First-principles data

Calculations on the etch step (*Ge)2(*SiH)Ge• + C2F6(g) → (*Ge)2(*SiH)GeF + CF3(CF2)(g) (the dangling bond taking F from C2F6) on H/Si₀.₅Ge₀.₅(100)-(2×1) at a coverage of one H on each dimer atom (A_cell = 1.22 nm²) with HSE06-D3(BJ)//r2SCAN+rVV10 (remark: its k-points omit Γ, so the gap may be too wide; one random arrangement of the alloy) yield a lowest unoccupied orbital energy ε_LUMO of the slab relative to E_vac (post-step, any volatile product removed) of -3.56 eV.
With RPBE//rev-vdW-DF2, we obtain for Si₃H₈(ads) → SiH₃SiH₂SiH₂(ads) + H(ads) on Si-terminated PtSi(011), axes b < a < c, at an Si precoverage of 15.8 nm⁻² (slab cell with a surface area of 1.58 nm²) (remark: not checked against measurements; the surface itself rearranges; the layer rearranges into a lower form than its reference; an adsorbed state may be short-lived; the search may have missed a lower arrangement of the layer) a ΔE of reaction with adsorbates at infinite separation of -1.19 eV.
Calculations on the reaction Cu(acac)2(g) + chd(g) → Cu(s) + Hacac(g) + C6H6(g) + CH3C(CH2)OH(g) + CH2CO(g) (Hacac: acetylacetone (enol), acac: acetylacetonate, chd: 1,3-cyclohexadiene) with r2SCAN+rVV10//rev-vdW-DF2 (remark: this method missed its lab check, putting depositions too far uphill) yield an E_elec(products) − E_elec(reactants) of 0.83 eV, a free energy of reaction, ΔGr, at 200 °C and a partial pressure of 1 bar for each gas of -0.88 eV, a free energy of reaction, ΔGr, at 300 °C and a partial pressure of 1 bar for each gas of -1.20 eV and a free energy of reaction, ΔGr, at 400 °C and a partial pressure of 1 bar for each gas of -1.51 eV.
Calculations on Sn on Al's site in InAl3As4 (P-43m) (an ordered alloy, in the growth that favours it most, with chemical potentials relative to the elements of 0 eV for Sn and -1.1 eV for Al) with r2SCAN with HSE06 band edges (remark: not checked against measurements) yield a ΔEf(q = +1) with the Fermi energy at the VBM of -0.83 eV, a ΔEf(q = -1) with the Fermi energy at the VBM of 3.17 eV and an energy of defect formation with the Fermi level at the gap centre of 0.24 eV.
Calculations on gas-phase Al(N(CH₃)₂)3 + PH₃ → Al(N(CH₃)₂)2(PH₂) + HN(CH₃)₂ with transition-state theory with Eckart tunneling on PBE0-D3(BJ)//ωB97X-D3(BJ) (remark: the same calculation in ωB97M-V missed its lab check on rates) yield a log₁₀[k∞(100 °C)/(cm³ molec⁻¹ s⁻¹)] of -19.0, a log₁₀[k∞(200 °C)/(cm³ molec⁻¹ s⁻¹)] of -17.8, a log₁₀[k∞(300 °C)/(cm³ molec⁻¹ s⁻¹)] of -16.9 and a log₁₀[k∞(400 °C)/(cm³ molec⁻¹ s⁻¹)] of -16.3.
Calculations on an O atom (of a hydroxyl; neighbours Ga at 1.98 Å (which has 5 O), In at 2.16 Å (6 O), In at 2.51 Å (7 O); H at 1.002 Å; 1.0 Å from the defect) at interstitial H (charge +1; as a hydroxyl; nearest metals Ga at 2.3 Å, Ga at 2.4 Å, In at 2.5 Å, Ga at 3.0 Å and In at 3.0 Å) in amorphous In-Ga oxide (In:Ga = 1:2) with HSE06 ΔSCF on r2SCAN geometries (remark: a learned potential made the glass; without the cell's charged background, about 0.2 eV higher per unit of positive charge) yield a ΔEB(O 1s) with respect to the pristine-film O average of 0.87 eV.
With CCSD(T)//ωB97X-D3(BJ), we obtain for SnCl₂(O₂CH)⁺ formation from gas-phase SnCl₃(O₂CH) (e⁻ + SnCl₃(O₂CH) → SnCl₂(O₂CH)⁺ + Cl + 2e⁻) (remark: not checked against measurements) a thermochemical threshold at 0 K of 11.41 eV.
Calculations on a Zn atom (bonded to 5 O; to 4 O without the defect; 2.69 Å from the defect) at interstitial H (charge -1; as a hydroxyl; nearest metals Ga at 2.3 Å, Zn at 2.4 Å, Zn at 2.6 Å, Zn at 2.7 Å and Zn at 3.0 Å) in amorphous gallium zinc oxide with an atomic Ga:Zn ratio of 1:2 with r2SCAN (remark: such values missed their lab check; a learned potential made the glass; metals trap two of the electrons, and in HSE06 such forms are almost never as stable as charge +1; includes a lasting rearrangement of the glass) yield an electric quadrupole interaction constant C_Q(⁶⁷Zn) of -13.6 MHz and a ηQ of 0.85.